Q: What does DFT (r2SCAN) give for a Ga atom (bonded to 5 O at 1.89 to 2.13 Å) in amorphous-phase InGaZnO₄ (no defects, quench #5) (remark: such values missed their lab check; a learned potential made the glass)?
A: The ⁷¹Ga quadrupole coupling constant (C_Q) is -19.6 MHz and the quadrupole asymmetry parameter η is 0.31.